First-principles data

CaCu8As4 [I4/m], (101) surface, 10.7 Å film by hybrid DFT (HSE06) -> calculated band gap 0.00 eV
Nb$_{3}$Rh [Pm-3n, #223] by hybrid DFT (HSE06) -> calculated band gap 0.00 eV [observed: band gap = 0 eV (A15, a metal, no gap)]
MgSc5Ni4 [P4/mmm], (110) surface, 4.5 Å film by HISS -> calculated band gap 0.00 eV
MgZrCo [Cmcm], (001) surface, 11.9 Å film by BEEF-vdW -> calculated band gap 0.00 eV
MgScZr, (100) film, roughly 8 Å in thickness, outermost Mg sites occupied by Cd by DFT-PBEsol -> calculated band gap 0.00 eV
KHI$_{2}$ [I4/mcm, #140] by DFT (LDA) -> calculated band gap 3.43 eV
TiCrP [P-62m, #189] by HSE12s -> calculated band gap 0.00 eV
D019 Ti3Sn [P63/mmc], (10-10) surface, 15.2 Å film by DFT-PBEsol -> calculated band gap 0.00 eV
CuNi2AlTe4 [I-4] by BEEF-vdW -> calculated band gap 0.00 eV
YRu$_{4}$Sn$_{6}$ [I-42m, #121] by hybrid DFT (HSE06) -> calculated band gap 0.00 eV
AcOH [R-3m] by HISS -> calculated band gap 4.89 eV
Y3RhNi [P21/m], (010) surface, 7.9 Å film by r2SCAN+rVV10 -> calculated band gap 0.00 eV
LaRhGa [P-62m], (10-10) surface, 12.3 Å film by MS-PBEl -> calculated band gap 0.00 eV
HfTi$_{2}$CrC$_{4}$ (010) surface [C2/m, #12], thickness t = 7.7 Å by hybrid DFT (HSE06) -> calculated band gap 0.00 eV
Al2MnWO8 [Cmmm], (010) surface, 9.7 Å film by HISS -> calculated band gap 2.55 eV
Hg2ZnCdS4 [Cm] by MS-B86bl -> calculated band gap 0.58 eV